Computed values

When Ta2TiSi3C6 (space group P3m1) (+3% biaxial strain in the (11-20) plane) is calculated with HSE06 hybrid DFT (remark: doubtful: the average over energy may be far from the value at the Fermi level itself, and can even change the other way), the mean density of states in a window of roughly ±0.4 eV centred on EF is 0.244 states/eV per atom.
We ran r2SCAN meta-GGA on Ru4MoHf5 (space group P4/mmm, #123) and found that its bulk modulus is 199 GPa.
When C8H4N2 (space group P21/c) (at 1.5 GPa) is calculated with DD-RSH-CAM, the theoretical minimum vertical band gap is 5.473 eV.
When Rb2LaInO4 (space group P2/m) is calculated with SevenNet-l3i5+D3(BJ) (machine-learned potential), the bulk modulus is 76 GPa.
When C5H11NO5 (space group Cc) (at 2 GPa) is calculated with HSE06+D3, the cell length a is 9.132 Å, the cell parameter along the b axis is 10.24 Å, the length of lattice vector c is 7.704 Å, the density ρ is 1.666 g/cm^3, the average nearest-neighbor distance ⟨dNN⟩ is 1.096 Å and the distance from hydrogen to the closest atom in its first coordination shell is 0.982 Å.
We ran GGA-PBEsol on CdLi2GeTe4 (space group I-42m, #121) and found that its V/N is 30.2 Å3/atom.
We ran PET-OMAD-S (machine-learned potential) on SnAlAgS4 (space group C2, #5) and found that its G_Hill is 16.93 GPa, its E_VRH is 43.09 GPa, its Poisson's ratio from the Hill-averaged bulk and shear moduli is 0.273, its longitudinal wave speed cL in a polycrystal is 3.709 km/s, its polycrystalline shear wave velocity is 2.074 km/s and its θD from the mean sound velocity is 241.7 K.
When Lu2S2Te (space group Immm, #71) is calculated with PET-OMat-S (machine-learned potential), the enthalpy of formation is -1.83 eV/atom.